Computed values

crystal, symmetry, theory, D(EF) [per eV per atom]
SrCaAu4, P6/mmm, r2SCAN meta-GGA, 0.29
Pd3Mg2, "P4/mmm, no. 123", r2SCAN meta-GGA, 0.34
YbTm2Se4, "Pnma, no. 62", r²SCAN+rVV10, 0.34
Sc2CO, C2/c, r2SCAN meta-GGA, 0.026
Fe5Mn3Ca5Sr3O24, "P1, no. 1", r²SCAN+U, 0.12
Sn4GaPt3La2, "P-4m2, no. 115", r2SCAN meta-GGA, 0.35
CuRhLa, "Imma, no. 74", r2SCAN meta-GGA, 0.40
AuLa6As5, "C2/m, no. 12", r²SCAN+rVV10, 0.48
Sc3NbRh4, P4/mmm, r2SCAN meta-GGA, 0.62
Hf4RuIr3, I4/mmm, r2SCAN meta-GGA, 0.49
La3Ni2Si4, C2/m, r2SCAN meta-GGA, 0.51
Ca2Au2BiSb, Pm, r²SCAN+rVV10, 0.036
Ru2Ca2Si2C, "C2/m, no. 12", r2SCAN meta-GGA, 0.35
InRh5Nb4, "P4/mmm, no. 123", r2SCAN meta-GGA, 0.71
NpPaK2S4, "P2/m, no. 10", r²SCAN+rVV10, 0.22
Ag2Pd3Y, "Cmmm, no. 65", r2SCAN meta-GGA, 0.27
Rh4YCa, "F-43m, no. 216", r2SCAN meta-GGA, 0.66
Rh4Mn3Nb, "P4/mmm, no. 123", r2SCAN meta-GGA, 0.25
Sr2Ag4Zn3Ga, P-4m2, r2SCAN meta-GGA, 0.41
ZnPt2Rh, "P4/mmm, no. 123", r2SCAN meta-GGA, 0.57
Sn12YLa3, "P4/mmm, no. 123", r2SCAN meta-GGA, 0.64
La3MgO, Pm-3m, r²SCAN+rVV10, 0.70
AlZn2CuSc4, "R-3m, no. 166", r2SCAN meta-GGA, 0.60
VFe2Pd9, P4/mmm, r2SCAN meta-GGA, 0.59